First-principles data

According to r²SCAN on r²SCAN+rVV10 geometries, a surface Hf atom (bonded to 3 O and 3 F, and to N of the adsorbate; 2.7 Å below the adsorbate-free surface's top heavy atom) beside intact adsorbed HNMe2 on amorphous HfO2 with 6.7 F per nm² (coverage 0.84 per nm²) (remark: one small patch, and a learned potential made the glass; the surface is metastable, as it has a lower form; a bond of the surface opens) has a Q_Bader of Hf (ground state) of 2.67 e and a Bader charge of Hf with the core hole (hole charge included) of 2.82 e.